Computed values

According to r²SCAN+rVV10, Cs2LiTlCl6 [No. 225] has a calculated direct band gap with SOC of 2.05 eV.
According to r²SCAN+rVV10, TlHgPF6 [No. 8] has a calculated direct band gap with SOC of 3.06 eV.
According to r²SCAN+rVV10, CsNaSnBr4 [P21/m] has a calculated direct band gap with SOC of 3.32 eV.
At the r²SCAN+rVV10 level, KLiSnSe2 [No. 12] shows a calculated direct band gap with SOC of 1.51 eV.
According to DFT (r2SCAN), LiHfIrSi [No. 216] has a calculated direct band gap with SOC of 2.41 eV.
At the DFT (r2SCAN) level, Cs2CdSn [No. 63] shows a calculated direct band gap with SOC of 0.46 eV.
According to DFT (r2SCAN), Ba2PbSi2O6(SO4) [No. 62] has a calculated direct band gap with SOC of 4.55 eV.
According to DFT (r2SCAN), AuAsO4 [No. 82] has a calculated direct band gap with SOC of 2.45 eV.
At the r²SCAN+rVV10 level, Pb2HgS3 [No. 12] shows a calculated direct band gap with SOC of 1.13 eV.
At the r²SCAN+rVV10 level, Ba3AcInS6 [R-3c] shows a calculated direct band gap with SOC of 2.62 eV.
At the DFT (r2SCAN) level, KBaIrH6 [No. 216] shows a calculated direct band gap with SOC of 3.17 eV.
According to r²SCAN+rVV10, Rb2Li2HfTe4 [No. 21] has a calculated direct band gap with SOC of 2.06 eV.
At the DFT (r2SCAN) level, Sr2ZnUO6 [No. 14] shows a calculated direct band gap with SOC of 1.73 eV.
At the r²SCAN+rVV10 level, C16H11BrI2Te [No. 2] shows a calculated direct band gap with SOC of 2.03 eV.
At the r²SCAN+rVV10 level, CsTlTiSe3 [C2/m] shows a calculated direct band gap with SOC of 1.55 eV.
At the r²SCAN+rVV10 level, Sb2XeF14 [No. 2] shows a calculated direct band gap with SOC of 3.16 eV.
At the DFT (r2SCAN) level, Be4WO7 [F-43m] shows a calculated direct band gap with SOC of 2.95 eV.
According to r²SCAN+rVV10, TaHSeS [No. 160] has a calculated direct band gap with SOC of 2.30 eV.
At the DFT (r2SCAN) level, mercury(I) monofluorophosphate (Hg2PO3F) [No. 72] shows a calculated direct band gap with SOC of 2.05 eV.
At the r²SCAN+rVV10 level, CsRaNbS4 [No. 11] shows a calculated direct band gap with SOC of 2.71 eV.
According to DFT (r2SCAN), Rb2PtH4 [No. 136] has a calculated direct band gap with SOC of 3.32 eV.
At the r²SCAN+rVV10 level, K2Sr3I8 [No. 12] shows a calculated direct band gap with SOC of 4.36 eV.
At the DFT (r2SCAN) level, Ag2PbGeF8 [P2/m] shows a calculated direct band gap with SOC of 2.22 eV.
According to r²SCAN+rVV10, ordered Rb0.5K0.5InI2 [No. 10] has a calculated direct band gap with SOC of 2.61 eV.
At the r²SCAN+rVV10 level, C11H10F3IN2O3S [No. 2] shows a calculated direct band gap with SOC of 3.49 eV.
At the r²SCAN+rVV10 level, ordered Rb0.5Na0.5PbI3 [No. 146] shows a calculated direct band gap with SOC of 1.43 eV.
At the DFT (r2SCAN) level, BiVO4 [Cmcm] shows a calculated direct band gap with SOC of 2.18 eV.
At the DFT (r2SCAN) level, Ti2Pt2GaBi [No. 122] shows a calculated direct band gap with SOC of 0.80 eV.
According to DFT (r2SCAN), K2Ta4O11 [R-3c] has a calculated direct band gap with SOC of 3.95 eV.
At the r²SCAN+rVV10 level, PbInS2Br [No. 11] shows a calculated direct band gap with SOC of 2.02 eV.
At the r²SCAN+rVV10 level, ZnPt(NH3)4(C2O4)2·4H2O [No. 71] shows a calculated direct band gap with SOC of 3.22 eV.
According to r²SCAN+rVV10, strontium hafnium sulfide (SrHfS3) [No. 148] has a calculated direct band gap with SOC of 2.86 eV.